First-principles data

Formula, Space group, Theory, Result
CuIn5Se4S4, P-42m, HSE06 with spin–orbit coupling, "undoped conductivity over relaxation time (a, 900 K) 0.0030 ×10¹⁸ per Ω m s; undoped conductivity over relaxation time (c, 900 K) 0.0026 ×10¹⁸ per Ω m s"
La3Si3Cl2, C2/m, HSE06 with spin–orbit coupling, "undoped conductivity over relaxation time (best conducting, 300 K) 200 ×10¹⁸ per Ω m s; undoped conductivity over relaxation time (best conducting, 600 K) 200 ×10¹⁸ per Ω m s; undoped conductivity over relaxation time (best conducting, 900 K) 200 ×10¹⁸ per Ω m s; undoped conductivity over relaxation time (second, 300 K) 44 ×10¹⁸ per Ω m s; undoped conductivity over relaxation time (second, 600 K) 44 ×10¹⁸ per Ω m s; undoped conductivity over relaxation time (second, 900 K) 44 ×10¹⁸ per Ω m s"